Calculations on Al at the coincidence-site interface formed by Ru(0001) and low (α) quartz SiO₂(0001) with O termination (site of lowest segregation energy, one solute atom per 0.82 nm², near-coincidence match of 13:4 surface cells, in-plane rotation 13.9°, misfit accommodated by straining SiO₂ -0.9% and -0.9%) with r²SCAN (remark: an idealized interface, with no sites tried inside the SiO2) yield a distance between the aluminum solute and its closest oxygen neighbor of 1.75 Å, an atoms-in-molecules (AIM) charge of the Al solute atom of 2.51 e and a volume of the Voronoi polyhedron around the Al solute of 10.3 Å^3.